We ran r2SCAN meta-GGA on a neutral Te antisite on the Sr site (next to 2 Ge, 3 I and 1 Te) in Sr4GeTeI2 in P2/m, No. 10 (32-site supercell, all Δμ = 0 relative to the elemental phases) and found that its defect formation enthalpy ΔHf is 0.63 eV. When a neutral Ti vacancy in Ti4MoAl3 in P4/mmm, No. 123 (32-site supercell, all Δμ = 0 relative to the elemental phases) is calculated with SOGGA (remark: doubtful: it includes the strain energy of another functional's geometry), the defect formation enthalpy ΔHf is 2.01 eV.